Calculations on CsPb(BF4)Br2 (P-4m2) with r²SCAN+rVV10 yield an in-plane (ab) electron effective mass of 0.63 m_e and an electron effective mass along [001] of 1.7 m_e.

With r2SCAN, we obtain for Cs$_2$NaIrF$_6$ (No. 166) an in-plane (ab) electron effective mass of 7.0 m_e and an electron effective mass along [001] of 46 m_e.

Calculations on Li$_2$Ta$_2$O$_3$F$_6$ (No. 152) with r2SCAN yield an in-plane (ab) electron effective mass of 1.6 m_e.

With r2SCAN, we obtain for Cu$_3$O$_2$(PO$_4$) (No. 36) an electron effective mass along [001] of 1.2 m_e and a conduction-band effective mass along a of 25 m_e.

With r²SCAN+rVV10, we obtain for La$_3$GeS$_6$ (No. 36) an electron effective mass along [001] of 0.53 m_e, an electron effective mass along [010] of 8.7 m_e and a conduction-band effective mass along a of 13 m_e.

With r²SCAN+rVV10, we obtain for BiAlSeCl4 (I-4) an in-plane (ab) electron effective mass of 1.9 m_e and an electron effective mass along [001] of 6.0 m_e.

Calculations on TlCr$_2$V$_3$S$_8$ (No. 8) with r2SCAN yield an electron effective mass along [010] of 8.0 m_e, an electron effective mass m$_e$* at 7° from a of 19 m_e and an electron effective mass at 7° from c* of 46 m_e.

With r²SCAN+U+rVV10, we obtain for Ca2MnCl6 (Pnnm) an electron effective mass along [010] of 2.4 m_e, an electron effective mass along [001] of 3.1 m_e and a conduction-band effective mass along a of 6.6 m_e.

Calculations on C$_{11}$H$_{10}$Br$_2$N$_4$ (No. 15) with r²SCAN+rVV10 yield an electron effective mass along [010] of 3.9 m_e, an electron effective mass m$_e$* at 10° from a of 7.9 m_e and an electron effective mass at 10° from c* of 26 m_e.

With r²SCAN+U, we obtain for NaLaNiWO6 (P21/m) an electron effective mass along [010] of 2.6 m_e, a m$_e$* (20° from a*) of 16 m_e and an effective mass m$_n$* for electrons 20° away from the c axis of 33 m_e.

Calculations on C$_{10}$H$_{13}$ClN$_3$O$_3$P (No. 2) with r²SCAN+rVV10 yield a conduction-band effective mass at 4° from [1−10] of 3.5 m_e and a conduction-band effective mass at 10° from [110] of 28 m_e.

Calculations on NbOI$_2$Cl (No. 5) with r²SCAN+rVV10 yield an effective mass m$_n$* for electrons 5° away from the c axis of 2.6 m_e, an electron effective mass along [010] of 7.0 m_e and a m$_e$* (5° from a*) of 15 m_e.

Calculations on HP3-SiS$_2$ with r2SCAN yield an in-plane (ab) electron effective mass of 0.64 m_e and an electron effective mass along [001] of 0.39 m_e.

Calculations on Li$_3$GaF$_6$ (No. 33) with r2SCAN yield an electron effective mass along [010] of 0.73 m_e, an electron effective mass along [001] of 0.73 m_e and a conduction-band effective mass along a of 0.81 m_e.

With r²SCAN+rVV10, we obtain for C$_{30}$H$_{10}$Eu$_4$O$_{26}$ (No. 2) an electron effective mass m$_e$* at 3° from a of 11 m_e.

With r2SCAN, we obtain for SrI$_2$·2H$_2$O (No. 15) an electron effective mass along [010] of 0.29 m_e and an effective mass of electrons in the plane perpendicular to that direction of 0.30 m_e.

Calculations on NpSe$_4$Br$_6$ (No. 2) with r²SCAN+rVV10 yield an effective mass m$_n$* for electrons 5° away from the c axis of 0.54 m_e, an electron effective mass m$_e$* at 4° from a of 2.6 m_e and an electron effective mass m* along a direction tilted 5° from the reciprocal axis b* of 16 m_e.

Calculations on AgBiCr$_2$O$_8$ (No. 164) with r2SCAN yield an in-plane (ab) electron effective mass of 2.2 m_e and an electron effective mass along [001] of 2.2 m_e.

Calculations on CaV(PO$_4$)$_2$ (No. 12) with r²SCAN+U yield a conduction-band effective mass along a of 5.1 m_e, an electron effective mass along [010] of 7.7 m_e and an electron effective mass perpendicular to the ab plane of 50 m_e.

With r²SCAN+rVV10, we obtain for NaInPaCl$_6$ (No. 163) an in-plane (ab) electron effective mass of 31 m_e.

Calculations on ZnS2O6·6H2O (P-1) with r²SCAN+rVV10 yield a m$_e$* (4° from a*) of 0.70 m_e, an electron effective mass m* along a direction tilted 14° from the reciprocal axis b* of 0.74 m_e and an effective mass m$_n$* for electrons 10° away from the c axis of 2.5 m_e.

Calculations on OsOF$_5$ (No. 62) with r²SCAN+rVV10 yield an electron effective mass along [010] of 10 m_e, an electron effective mass along [001] of 12 m_e and a conduction-band effective mass along a of 16 m_e.

Calculations on CeCuSe$_2$ (No. 14) with r2SCAN yield an electron effective mass along [010] of 4.9 m_e, an effective mass m$_n$* for electrons 4° away from the c axis of 5.1 m_e and a m$_e$* (4° from a*) of 18 m_e.

Calculations on Nd$_2$Si$_2$O$_7$ (No. 14) with r2SCAN yield an electron effective mass along [010] of 0.99 m_e, a m$_e$* (22° from a*) of 5.9 m_e and a [10−1]-direction electron mass of 7.6 m_e.